the reaction Ru(hfac)2(CO)2* → Ru(hfac)2(CO)* + CO* on Ru(0001) (hfac: hexafluoroacetylacetonate) was studied in harmonic transition-state theory on optB88-vdW//rev-vdW-DF2 (remark: the same calculation in rev-vdW-DF2 missed its lab check on barriers), where its log10 of the forward rate constant in s⁻¹ at 200 °C equals 8.7, its log10 of the forward rate constant in s⁻¹ at 300 °C equals 9.5, its log10 of the forward rate constant in s⁻¹ at 400 °C equals 10.0, its 300 °C reverse rate constant per site at unit coverages, log10(k/s⁻¹) equals -4.1 and its log10 of the reactive uptake coefficient per gas-surface collision at T = 300 °C equals 0.0.
the H-transfer step from adsorbed SiH$_2$I$_2$ to the Mo(111) surface, SiH$_2$I$_2$* → SiHI$_2$* + H* was studied in harmonic transition-state theory on RPBE//rev-vdW-DF2 (remark: the path may rise further; it probably has a faster way to split; only an estimate, as no saddle converged), where its log10 of the forward rate constant in s⁻¹ at 200 °C equals 11.0, its log10 of the forward rate constant in s⁻¹ at 300 °C equals 11.3, its log10 of the forward rate constant in s⁻¹ at 400 °C equals 11.5, its 300 °C reverse rate constant per site at unit coverages, log10(k/s⁻¹) equals -7.9 and its log10 of the reactive uptake coefficient per gas-surface collision at T = 300 °C equals -3.3.